First-principles data

compound & case & method & remark & orientationally averaged static dielectric constant, clamped cell & mechanically clamped static dielectric constant in the film's thickness direction, with the fourfold axis in that direction & smallest principal static relative permittivity, strain-clamped & middle principal static relative permittivity at fixed strain & highest principal static relative permittivity at constant strain \\
\hline
charge-compensated Sc-doped tetragonal ZrO2 (P42/nmc) with Sc on 12.5% of cation sites and vacancies on 3.12% of O sites & on a (001) polar-phase template at -2% epitaxial strain, in its own energetically favored orientation, one Zr28Sc4O62 quasirandom configuration & r2SCAN+rVV10 & this method missed its lab check & 35.6 & 20.6 & 20.6 & 38.7 & 47.5 \\